{"compound": "gas-phase reaction BH2(NCO) → BH + HNCO", "method": "CCSD(T)//PBE0-D3(BJ)", "remark": "not checked against measurements", "reaction enthalpy at 298 K [kJ/mol]": 438.3}
{"compound": "gas-phase reaction HfCp(NMe2)3 + HF → HfCpF(NMe2)2 + HNMe2", "method": "CCSD(T)//PBE0-D3(BJ)", "remark": "not checked against measurements", "reaction enthalpy at 298 K [kJ/mol]": -112.1}
{"compound": "the gas-phase reaction Mo(OiPr)4 → MoH(OiPr)3 + Me2CO", "method": "PBE0-D3(BJ)", "remark": "not checked against measurements; a ground state's spin is unsure", "reaction enthalpy at 298 K [kJ/mol]": 111.2, "reaction entropy at 298 K and 1 bar [J/(mol K)]": 193}
{"compound": "gas-phase protolysis MoH2Cp2 + N2H4 → MoH(NH2NH)Cp2 + H2", "method": "PW6B95-D3(BJ)//ωB97X-D3(BJ)", "remark": "the same calculation in ωB97M-V missed its lab check on transition metals' reaction enthalpies", "reaction enthalpy at 298 K [kJ/mol]": 45.0}